| Compound | Space group | Case | Functional | Result |
|---|---|---|---|---|
| AgMgCdInTe4 | I-4 | - | r²SCAN+rVV10 | crystal density 5.35 g/cm3; signed distance to the hull of all other phases (positive above) 10 meV atom⁻¹; atomisation energy per atom 2.91 eV atom⁻¹ |
| famatinite-type Ga3InN4 | - | - | r²SCAN | crystal density 6.40 g/cm3; signed distance to the hull of all other phases (positive above) 38 meV atom⁻¹; atomisation energy per atom 4.24 eV atom⁻¹ |
| B3Ga7 | P21/m | - | r²SCAN | crystal density 5.11 g/cm3; signed distance to the hull of all other phases (positive above) 67 meV atom⁻¹; atomisation energy per atom 3.78 eV atom⁻¹; DOS at the Fermi level 0.14 per eV per atom |
| BaAgSb | P63/mmc | - | r²SCAN+rVV10 | crystal density 6.52 g/cm3; signed distance to the hull of all other phases (positive above) -105 meV atom⁻¹; atomisation energy per atom 3.66 eV atom⁻¹ |
| PrZn3GaN4 | P21/m | no spin | r²SCAN | crystal density 6.67 g/cm3 |
| CoHPd2Tl | P4/mmm | NM calculation | r²SCAN | crystal density 12.46 g/cm3; atomisation energy per atom 3.35 eV atom⁻¹; DOS at the Fermi level 0.997 per eV per atom |
| Sc2RhO5 | C2/c | - | r²SCAN | crystal density 4.88 g/cm3; signed distance to the hull of all other phases (positive above) 100 meV atom⁻¹; atomisation energy per atom 6.13 eV atom⁻¹ |
| In2O5W2 | P21/c | - | r²SCAN+rVV10 | crystal density 8.53 g/cm3; signed distance to the hull of all other phases (positive above) 36 meV atom⁻¹; atomisation energy per atom 5.79 eV atom⁻¹; DOS at the Fermi level 0.20 per eV per atom |